Simulation summary

formula & system & theory & remark & RMS deviation of per-atom initial-state Zr 3d shifts from their mean [eV] \\
\hline
o-phase Hf0.5Zr0.5O2 with W(001) top and bottom electrodes and 6.0 added O per nm² & mean line of the regular Zr atoms 3 to 5.5 Å from the metal in the orthorhombic Hf0.5Zr0.5O2 in a stack & PBEsol on r2SCAN geometries & one small model of the interface; the stack has a lower, rebuilt form & 0.20 \\